Compound  Space group  Method  Remark  Energy relative to the P63 order [meV/atom]
SnSiO4  P321  rSCAN  doubtful: it includes the strain energy of another functional's geometry  4.387